At the r2SCAN level, stannite-type HgCu$_{2}$SiTe$_{4}$ (001) (remark: may be polar) shows a surface energy σ of 0.8 J/m².
According to r2SCAN, AgLuGe (10-11) (space group P-62m, no. 189) has a surface energy σ of 1.4 J/m².
According to r²SCAN+rVV10, Th$_{2}$SrAs$_{3}$ (103) (space group Immm, no. 71) has a surface energy σ of 0.9 J/m².
At the r2SCAN level, the (114) surface of Mg4Ga8TiSn3N16 (space group I-4m2) shows a surface energy σ of 1.9 J/m².
According to r2SCAN, chalcopyrite silver gallium telluride (101) has a surface energy σ of 0.3 J/m².
According to r2SCAN, K$_{3}$AsSe$_{3}$ (110) (space group P2$_{1}$3, no. 198) has a surface energy σ of 0.2 J/m².
At the r2SCAN level, Cu$_{9}$CaSi$_{2}$ (001) (space group I4$_{1}$/amd, no. 141) shows a surface energy σ of 1.5 J/m².
According to r2SCAN, the (103) surface of CeAu2Al2 (space group P4/nmm) has a surface energy σ of 1.2 J/m².